Computed values

- amorphous In-Ga-Zn oxide (In:Ga:Zn = 2:3:1), O atom (neighbours Ga at 1.83 Å (which has 4 O), Ga at 1.84 Å (4 O), Zn at 2.35 Å (5 O), In at 2.37 Å (6 O)), defect-free, quenched sample 1: r²SCAN ΔSCF (remark: not checked against measurements; a learned potential made the glass) O 1s XPS binding energy shift vs. the mean over O atoms in the defect-free film 0.21 eV